{"formula": "hexagonal Sc2IrAl3", "sg": "No. 194", "xc": "DFT (r2SCAN)", "magnetic moment per atom [Bohr magnetons per atom]": 0.05}
{"formula": "rhombohedral Cs2CeFe2O6", "sg": "No. 166", "xc": "r2SCAN+U", "magnetic moment per atom [Bohr magnetons per atom]": 0.00}
{"formula": "monoclinic NaBa2Ni3O6", "sg": "No. 12", "xc": "r2SCAN+U", "magnetic moment per atom [Bohr magnetons per atom]": 0.08}
{"formula": "FeSc4Br5", "sg": "P42/nnm", "xc": "r2SCAN+rVV10", "magnetic moment per atom [Bohr magnetons per atom]": 0.00}
{"formula": "monoclinic Ca4InGa", "sg": "No. 15", "xc": "DFT (r2SCAN)", "magnetic moment per atom [Bohr magnetons per atom]": 0.10}
{"formula": "cubic Ru2FeGa", "sg": "No. 225", "xc": "DFT (r2SCAN)", "magnetic moment per atom [Bohr magnetons per atom]": 0.00}
{"formula": "trigonal GdScAu2Ge2", "sg": "No. 156", "xc": "DFT (r2SCAN)", "magnetic moment per atom [Bohr magnetons per atom]": 0.00}
{"formula": "monoclinic SrAuTeO6", "sg": "No. 5", "xc": "DFT (r2SCAN)", "magnetic moment per atom [Bohr magnetons per atom]": 0.00}